## orthorhombic Ca₂Ni (0 0 1) [Cmcm, #63], 11.9 Å film
GGA-PBEsol results
density of states within about 0.2 eV of the Fermi level: 0.772 states/eV per atom